Computed values

Task: estimate the r²SCAN on HSE06 geometries result for a sulfur–sulfur defect pair (S_C–S_C) in 4H-carborundum (P63mc) (4H polytype, charge +1, spin 1/2, on the hexagonal site of C and the quasi-cubic site of C, about Cs symmetry, nucleus: C with 4 Si at 1.88 to 1.89 Å, 3.56 Å from the atom with the most spin, mean of 2 alike).
Answer: net spin within the atom's Voronoi cell 0.005 electrons

Q: What does r²SCAN on HSE06 geometries give for Sr on Hf's site next to interstitial H in monoclinic HfO2 (P21/c) (charge 0, spin 1/2, about C1 symmetry, nucleus: Hf with 7 O at 2.04 to 2.23 Å, 3.06 Å from the atom with the most spin) (remark: this charge is never the stable one)?
A: The net spin within the atom's Voronoi cell is -0.004 electrons.